Simulation summary

SmUN2 (P4/mmm) / r2SCAN / Wulff shape elongation 1 / ECS flatness 1.01 / dominant facet family's share of the equilibrium crystal shape (ECS) area 64 % / weighted surface energy of the Wulff shape 1.03 J/m² / energy of formation of a 5 nm nanocrystal -1.467 eV per atom / Wulff crystal sphericity 0.82
orthorhombic NiSc4Te (Pnma) / r2SCAN / ΔE_f -0.63 eV per atom